Simulation summary

Calculations on Cu2HgSnS2TeSe (Cm) with PBEsol yield an electronic density of states near the Fermi level (within about 0.4 eV) of 0.159 states/eV per atom, a maximum phonon frequency at Γ (simulation cell) of 293.2 cm-1 and a mixing energy relative to Cu₂HgSnS₂Se₂ and Cu₂HgSnS₂Te₂ in the Fmm2 structure of 1.152 meV atom⁻¹.
With PBEsol, we obtain for orthorhombic potassium metagallate (KGaO₂) (Pna2₁) (remark: without LO-TO splitting) a maximum zone-center phonon frequency (no LO-TO splitting) of 757 cm-1.
Calculations on In4GaP2As3 (R3m) with PBEsol yield a G_Hill of 30.75 GPa, a VRH-averaged elastic modulus E of 79.09 GPa, a single-crystal elastic constant C11 of 107.8 GPa, a single-crystal elastic constant C12 of 40.95 GPa, a single-crystal elastic constant C13 of 34.70 GPa and a single-crystal elastic constant C33 of 118.4 GPa.
With PBEsol, we obtain for tetragonal WIrO₄ (I4₁md) (remark: doubtful: two programs disagree under PBEsol) an electronic density of states near the Fermi level (within about 0.4 eV) of 0.341 states/eV per atom and a largest on-site spin moment of 0.509 μ_B.
With PET-OMAD-S (machine-learned potential), we obtain for orthorhombic Ir₂Ru₄MoW (Amm2) a volume per atom of 14.0 Å^3/atom.
With r2SCAN, we obtain for LaTeF (P63/mmc) (remark: without LO-TO splitting) a maximum zone-center phonon frequency (no LO-TO splitting) of 254 cm-1.
With PET-OMat-S (machine-learned potential), we obtain for BaCu2As2 (P4/nmm) an E_form of -0.50 eV per atom.
Calculations on Y2AlInCl8 (P-1) with rVV10 (remark: doubtful) yield an average electron effective mass of 0.95 m_0.